DFT results

Compound & Symmetry & Method & Remark & Result \\
\hline
Sr3Cu2Mg2P4 & P-3m1 & DFT-PBEsol & doubtful: the gap is so narrow that the bands may be inverted & m$_h$* (harmonic average over directions) 0.195 m0 \\
Al2BP2As & I-4m2 & vdW-DF & - & m$_h$* (harmonic average over directions) 0.314 m0 \\
orthorhombic Al$_2$PNbO$_8$ & #65 & TASK & - & m$_h$* (harmonic average over directions) 1.881 m0 \\
filled β-cristobalite-type CsTaN$_2$ & - & TASK & doubtful & m$_h$* (harmonic average over directions) 0.537 m0 \\
tetragonal CdHg$_2$MgTe$_4$ & #82 & DFT-r2SCAN & - & m$_h$* (harmonic average over directions) 0.177 m0 \\
monoclinic Sr$_4$SeSBr$_4$ & #12 & optB88-vdW & - & m$_h$* (harmonic average over directions) 0.813 m0; Voigt–Reuss–Hill shear modulus 12.94 GPa; VRH-averaged elastic modulus E 32.94 GPa; max. Γ phonon freq. (computed cell) 208.1 1/cm; Poisson's ratio (Hill) 0.273 \\
Sn2Pt2S6TeSe & Cm & rVV10 & - & m$_h$* (harmonic average over directions) 0.348 m0; Voigt–Reuss–Hill shear modulus 24.02 GPa; VRH-averaged elastic modulus E 60.42 GPa; max. Γ phonon freq. (computed cell) 306.4 1/cm; energy of mixing ΔE$_{mix}$ (reference states: SnPtS$_3$Se and SnPtS$_3$Te, both in space group Pm) 1.673 meV per atom; Poisson's ratio (Hill) 0.258 \\
tetragonal Be$_2$SeTe & #122 & DFT (LDA) & - & m$_h$* (harmonic average over directions) 0.394 m0; Voigt–Reuss–Hill shear modulus 49.35 GPa; VRH-averaged elastic modulus E 120.9 GPa; elastic constant C$_{11}$ 120.7 GPa; elastic constant C$_{12}$ 48.92 GPa \\
La4Sb2S3 & P-3m1 & optB88-vdW & doubtful: the gap is so narrow that the bands may be inverted & m$_h$* (harmonic average over directions) 0.353 m0 \\
monoclinic Li$_3$H$_3$As$_2$ & #6 & DFT-PBEsol & - & m$_h$* (harmonic average over directions) 0.540 m0 \\
Fr2NaBiH2F4 & I4/mmm & DFT-r2SCAN & - & m$_h$* (harmonic average over directions) 1.346 m0 \\
Zn₃AsBr₃ & Pm & DFT-PBEsol & - & m$_h$* (harmonic average over directions) 0.274 m0; Voigt–Reuss–Hill shear modulus 12.26 GPa; VRH-averaged elastic modulus E 31.49 GPa; max. Γ phonon freq. (computed cell) 296.7 1/cm; Poisson's ratio (Hill) 0.284; longitudinal wave speed c$_L$ in a polycrystal 3.006 km s⁻¹ \\
monoclinic AgInTe$_2$O$_8$ & #12 & DFT-HSE06 & doubtful & m$_h$* (harmonic average over directions) 3.976 m0 \\
monoclinic Be$_2$Br$_3$I & #8 & rVV10 & - & m$_h$* (harmonic average over directions) 2.069 m0; Voigt–Reuss–Hill shear modulus 6.63 GPa; VRH-averaged elastic modulus E 16.93 GPa; Poisson's ratio (Hill) 0.277 \\
ScAsS3Se & P1 & DFT-PBEsol & - & m$_h$* (harmonic average over directions) 1.161 m0; Voigt–Reuss–Hill shear modulus 15.65 GPa; VRH-averaged elastic modulus E 39.20 GPa; Poisson's ratio (Hill) 0.252; longitudinal wave speed c$_L$ in a polycrystal 3.702 km s⁻¹ \\
orthorhombic Ta$_2$MoO$_8$ & #35 & DFT-PBEsol & - & m$_h$* (harmonic average over directions) 2.398 m0 \\